Calculated properties

ZrSi2-type hafnium disilicide(001), 3.6 Å film by DFT (PBEsol) -> surface energy per unit area 1.84 J/m2
ε-TiH2 in I4/mmm, (101) surface, 5.1 Å film by PET-MAD-S 1.6 (machine-learned potential) -> surface energy per unit area 1.15 J/m2
MgSiP2 (magnesium silicon diphosphide) in Pna2_1, (010) slab, 12.1 Å film by PET-OMAD-S (machine-learned potential) -> surface energy per unit area 0.78 J/m2
YNiSi3(100) in Cmmm, 5.8 Å film by DFT (PBEsol) -> surface energy per unit area 1.76 J/m2
InGaN2(11-20) in R3m, 8.5 Å film by DFT (r2SCAN) (remark: doubtful: it includes the strain energy of another functional's geometry) -> surface energy per unit area 1.47 J/m2
wurtzite aluminum monophosphide(10-10) in P6_3mc, 6.7 Å film by PBE+D3(BJ) (remark: doubtful: it includes the strain energy of another functional's geometry) -> surface energy per unit area 1.01 J/m2
VWN2(100) in Imm2, 5.7 Å film by DFT (r2SCAN) (remark: doubtful: it includes the strain energy of another functional's geometry) -> surface energy per unit area 2.83 J/m2
monoclinic GaAlO3(001) in C2/m, 11.0 Å film by DFT (PBE) (remark: doubtful: it includes the strain energy of another functional's geometry) -> surface energy per unit area 1.83 J/m2
Tl (elemental thallium) in P6_3/mmc, (11-20) slab, 6.9 Å film by DFT (PBE) (remark: doubtful: it includes the strain energy of another functional's geometry) -> surface energy per unit area 0.31 J/m2; vs lab value: Tl (phase not stated): mean surface energy = 0.56 J/m² (553 K)
AuCuSn2(001) in Pnnm, 4.4 Å film by optB88-vdW (remark: doubtful: it includes the strain energy of another functional's geometry) -> surface energy per unit area 0.79 J/m2
BaCO3 in Pnma, (001) surface, 4.4 Å film by DFT (LDA) -> surface energy per unit area 0.62 J/m2
BiPO4 (bismuth orthophosphate) in Cmcm, (001) slab, 10.8 Å film by DFT (r2SCAN) -> surface energy per unit area 0.41 J/m2
RhGe (rhodium monogermanide) in Pnma, (100) slab, 5.7 Å film by DFT (PBEsol) -> surface energy per unit area 2.24 J/m2
orthorhombic Ag3Sn(001), 5.3 Å film by optB88-vdW -> surface energy per unit area 0.83 J/m2
chalcostibite CuSbS2 in Pnma, (100) surface, 9.0 Å film by LDA+U (remark: doubtful: it includes the strain energy of another functional's geometry) -> surface energy per unit area 0.56 J/m2
Ga2S3 (digallium trisulfide) in Imm2, (100) slab, 5.4 Å film by DFT (LDA) -> surface energy per unit area 0.67 J/m2